We ran DFT (PBEsol) on Mo_Al^0 (14-fold site) in Al3Mo2V2 (space group R-3m) (28 atoms per supercell) and found that its density of states within about 0.4 eV of the Fermi energy is 0.663 states/eV per atom.
When a neutral Ru vacancy (next to 6 Ru and 8 Ta) in Ta2Ru3 (space group I4/mmm) (25-atom cell) is calculated with DFT (PBEsol), the density of states within about 0.4 eV of the Fermi energy is 0.660 states/eV per atom.
We ran vdW-DF2 on v_Sc^0 in Pt2Hf2Sc (space group P4/mbm) (30 atoms per supercell) and found that its density of states within about 0.4 eV of the Fermi energy is 0.892 states/eV per atom.
When Cu5NiCo6 (space group Pm) is calculated with r2SCAN meta-GGA, the density of states within about 0.4 eV of the Fermi energy is 0.706 states/eV per atom, the spin polarisation of the electronic states near the Fermi level is -59.83 % and the highest spin moment of any atom is 1.995 μB.
When Fe_Co (site 4 of 4) in CuCo7 (space group R-3m) (x_Fe = 3.57%) is calculated with DFT (PBEsol), the density of states within about 0.4 eV of the Fermi energy is 1.046 states/eV per atom, the spin polarisation of the electronic states near the Fermi level is -57.75 %, the net spin magnetization integrated over the cell is 45.11 μB and the highest spin moment of any atom is 2.512 μB.
We ran MS-B86bl on Sc_Ti (12-fold site) in Co2Ti5 (space group P-1) (substitution level 1/20) and found that its density of states within about 0.4 eV of the Fermi energy is 0.971 states/eV per atom.
We ran r2SCAN meta-GGA on Na_Y in tetragonal yttrium dicarbide (substitution level 1/8) and found that its density of states within about 0.4 eV of the Fermi energy is 0.230 states/eV per atom.
We ran MS-B86bl on In2Au3PdCa2 (space group P3m1) and found that its density of states within about 0.4 eV of the Fermi energy is 0.424 states/eV per atom.
We ran r2SCAN-L on HfPd3Al2 (space group P-3m1) and found that its density of states within about 0.4 eV of the Fermi energy is 0.456 states/eV per atom.
We ran MVS on La4Pt (space group I4/m) and found that its density of states within about 0.4 eV of the Fermi energy is 1.240 states/eV per atom.
We ran PBEsol+SOC on Ir substituting for Mn (next to 8 Mn) in Mn3Si (space group Fm-3m) (16.7% Ir) and found that its density of states within about 0.4 eV of the Fermi energy is 0.943 states/eV per atom, its net spin magnetization integrated over the cell is 6.936 μB, its highest spin moment of any atom is 1.582 μB and its largest absolute orbital contribution to an atom's magnetic moment is 0.029 μB.
When Al3N2As (space group I-4m2) (with -0.75% equibiaxial strain parallel to (001) in the ordered crystal's frame) is calculated with optPBE-vdW, the density of states within about 0.4 eV of the Fermi energy is 0.125 states/eV per atom.
When v_Pd^0 (site 4 of 5) in AlPd14Nb (space group P4/mmm) (32 atoms per supercell) is calculated with DFT (PBEsol), the density of states within about 0.4 eV of the Fermi energy is 0.957 states/eV per atom.
We ran r2SCAN+rVV10 on v_O^0 in Fe2Ba2OS2F2 (space group I4/mmm) (36 atoms per supercell) and found that its density of states within about 0.4 eV of the Fermi energy is 0.133 states/eV per atom, its spin polarisation of the electronic states near the Fermi level is -99.01 %, its net spin magnetization integrated over the cell is 30 μB and its highest spin moment of any atom is 3.396 μB.
We ran DFT (PBEsol) on Ni_Ge^0 (9-fold site) in Ni4Sc3Ge4 (space group Immm) (33 atoms per supercell) (remark: doubtful: the average over energy may be far from the value at the Fermi level itself, and can even change the other way) and found that its density of states within about 0.4 eV of the Fermi energy is 0.598 states/eV per atom.
When CuSbAs2 (space group I-42d) is calculated with optPBE-vdW, the density of states within about 0.4 eV of the Fermi energy is 0.236 states/eV per atom.